Computed values

We ran r²SCAN+rVV10 on P63/mmc Lu(0001) on P42/nmc ZrO2(101) and found that its shortest interfacial contact distance is 2.07 Å and its interface dipole potential is -0.21 eV.